{"formula": "4H-SiC:B (P63mc, 1.56% of Si sites, [B] = 7.6×10²⁰ cm⁻³)", "case": "periodic array of neutral dopants, site beside 4 C (hexagonal), at the undoped r2SCAN lattice, site symmetry 3m, no spin-orbit coupling", "xc": "HSE06 on r2SCAN geometries", "remark": "not checked against measurements", "computed host bandgap before doping [eV]": 3.136}
{"formula": "gas-phase reaction AlH2Cl → AlHCl + H", "xc": "CCSD(T)//PBE0-D3(BJ)", "remark": "not checked against measurements", "Δ_rH(298 K) [kJ/mol]": 352.9}
{"formula": "reaction CHCHCHCHCHC* → CHCHCHCHC* + CH* on Al-terminated γ-TiAl(110)", "xc": "r2SCAN+rVV10//rev-vdW-DF2", "remark": "the same calculation in rev-vdW-DF2 missed its lab check; the slab's lower magnetic state isn't used", "forward activation barrier from the adsorbed reactant [eV]": 0.64}
{"formula": "gas-phase dissociative electron attachment e⁻ + GeMe2(NH2)2 → GeMe2(NH2) + NH2⁻", "xc": "r2SCAN-D4//ωB97X-D3(BJ)", "remark": "not checked against measurements", "0 K thermochemical limit for the reaction [eV]": 2.93}
{"formula": "a single In adatom on Cu(111)", "xc": "transition-state theory on RPBE with r2SCAN+rVV10's prefactor", "remark": "the same calculation in r2SCAN+rVV10 missed its lab check on barriers; only a scale, as the barrier is under 3 kT", "single-path hopping rate in the most favorable direction at 25 °C [s⁻¹]": 3.6e+11, "single-path hopping rate in the most favorable direction at 100 °C [s⁻¹]": 4.3e+11, "single-path hopping rate in the most favorable direction at 250 °C [s⁻¹]": 5.1e+11, "single-path hopping rate in the most favorable direction at 400 °C [s⁻¹]": 5.7e+11}
{"formula": "Mo₃Si (trimolybdenum silicide)", "sg": "#223", "case": "self-supporting film (orientation (111), thickness 0.46 nm), 7 atomic layers, both faces Si-terminated", "xc": "PBEsol on rescaled r2SCAN geometries", "remark": "this method missed its lab check on elements' work functions", "work function [eV]": 4.18}
{"formula": "O vacancy in the vicinity of the a-InGa₃Zn₂O₈/a-HfO₂ interface", "case": "1.0 Å into the amorphous HfO2 from interface 1, at a site bonded to 3 Hf", "xc": "HSE06", "remark": "one site in one model; one charge is only metastable; this method missed its lab check; includes rebonding", "vertical CTL (0 → +1) referenced to the VBM of a-InGa₃Zn₂O₈ [eV]": 2.80, "energy gained by relaxing the defect in charge state +1 from the geometry of charge state 0 [eV]": 1.14, "mass-weighted displacement ΔQ between charge states +1 and 0 [amu^½ Å]": 11.9}
{"formula": "In on Si's site with added H near the interface of HfO2/SiO2 on Si0.75Ge0.25(001) strained to Si", "case": "3.0 Å into the Si0.75Ge0.25 from interface 1, the upper (001) face of Si0.75Ge0.25 against SiO2", "xc": "r2SCAN", "remark": "one site in one model; shallow levels aren't counted", "charge state stable throughout the band gap of Si₀.₇₅Ge₀.₂₅ [e]": 0.00}
{"formula": "the reaction CCCCC* → CCC* + C2* on Si-terminated PtSi(011) (axes b < a < c)", "xc": "rev-vdW-DF2", "remark": "a much lower path may exist", "length of the breaking C-C bond at the TS [Å]": 2.16, "magnitude of the TS imaginary frequency with the slab atoms held fixed [cm^-1]": 419, "net adsorbate charge at the transition state from Bader analysis [e]": -2.58, "ΔZPE‡ (forward) [eV]": -0.07}
{"formula": "atomic N on the Al/Ir-terminated IrAl(110) surface", "case": "2.0 N atoms/nm², most stable site", "xc": "BEEF-vdW on rescaled rev-vdW-DF2 geometries", "remark": "the same calculation in rev-vdW-DF2 missed its lab check on pure metals", "energy change on dissociating gaseous NH₃ into one N adatom and 3/2 H₂(g) (negative if energy is released) [eV]": 1.22}
{"formula": "the reaction CH3CH2OH* + F* → CH3CH2O* + HF* on Mo(110) precovered with 10.7 F per nm²", "case": "1.12 nm² cell", "xc": "harmonic transition-state theory on optB88-vdW//rev-vdW-DF2", "remark": "the same calculation in rev-vdW-DF2 missed its lab check on clean surfaces' barriers; an adsorbed state may be short-lived; the layer has a lower arrangement that the search missed", "log10 of the reverse rate constant in s⁻¹ at 300 °C, per site at unit coverages": 7.4}
{"formula": "SrHfO₃ perovskite with 1 Sr on Hf sites and 1 oxygen vacancy per 8 f.u.", "case": "lowest arrangement found, stress-free, space group P1, pseudocubic axes a ≤ b ≤ c", "xc": "LDA", "remark": "the same calculation in r2SCAN+rVV10 missed its lab check", "polar soft-mode frequency ω_SM along a [cm^-1]": 136, "polar soft-mode frequency ω_SM along b [cm^-1]": 196, "polar soft-mode frequency ω_SM along c [cm^-1]": 205, "soft-mode fraction of the ionic dielectric tensor component ε_ion,aa": 0.09, "relative weight of the soft mode in the phonon part of the permittivity (E ∥ b)": 0.09, "c-axis soft-mode contribution normalized to the c-axis ionic dielectric constant": 0.11}